First-principles data

According to r²SCAN+U, K2VF5·H2O [C2/c, No. 15] has an electrons per atom (filled shells, H 1s) of 0.3, a band centre from the valence band top (filled shells, H 1s) of -9.12 eV, an electrons per atom (filled shells, F 2p) of 5.7 and a band centre from the valence band top (filled shells, F 2p) of -4.53 eV.
At the r²SCAN level, Au3Ag2Cu2 [Cmmm, No. 65] shows a states at the Fermi level per eV per atom of its element (Cu 3d) of 0.096, a states at the Fermi level per eV per atom of its element (Ag 4d) of 0.031 and a states at the Fermi level per eV per atom of its element (Au 5d) of 0.091.
At the r²SCAN level, In2Mg2La [P4/nmm, No. 129] shows a resistivity times mean free path along worst axis of 50.9 ×10⁻¹⁶ Ω m².
At the r²SCAN level, InRh2Y2 [C2/c, No. 15] shows a formation energy of -0.83 eV/atom.
According to r²SCAN, Ga4Sb2O9 [Pbam, No. 55] has a nearest neighbours (Ga–O) of 1.79 Å and a nearest neighbours (Sb–O) of 2.01 Å.
According to r²SCAN, CaSn [Cmcm] has a reflectance (450 nm) of 47 %, a reflectance (550 nm) of 47 %, a reflectance (633 nm) of 45 % and a reflectance (650 nm) of 44 %.
At the r²SCAN level, PdGdSb [P6_3mc, No. 186] shows a plasma frequency of 1.14 eV, a rms Fermi velocity of 3.20 ×10⁵ m/s, a resistivity times mean free path of 157 ×10⁻¹⁶ Ω m², a lowest plasma frequency of 0.93 eV, a highest plasma frequency of 1.24 eV and a resistivity times mean free path along best axis of 151 ×10⁻¹⁶ Ω m².
According to r²SCAN, Ag2GeTeO6 [R3, No. 146] has an electron mass (in the ab plane) of 0.28 m_e and an electron mass (along c) of 0.30 m_e.